First-principles data

ωB97M-V/SMD//B3LYP-D4 run on TS2 for Ta–O cleavage in TaO(OH)2-OTaO(OH)2 (Ta2O5 cluster model) by F⁻ in water, 1 further explicit water, etchant at 1 mol/L, a path on which the metal first binds the new group; at this point: Ta-O breaks finished: Ta(central)–O(leaving) Wiberg index = 0.04, IAO charge on the central Ta atom = 1.95 e, IAO charge on the leaving O = -0.80 e